At the r2SCAN on r2SCAN+rVV10 geometries level, a C atom (in C3H5O2; bonded to 3 H and C) of reacted EtCOOH (split into C3H5O2 (on Si) and H (on O)) on dehydrated a-SiO2 (strained, exposed Si sites, 1.4 free OH nm⁻²) (0.69 nm⁻² coverage) (remark: one small patch, and a learned potential made the glass; the surface is metastable, as it has a lower form; other products may be lower) shows a Bader charge of C (ground state) of -0.04 e, a Bader charge of C (with the core hole, counting its charge) of -1.10 e and an adsorbate's gain of Bader electrons with the core hole (which overstates the charge transfer) of 0.05.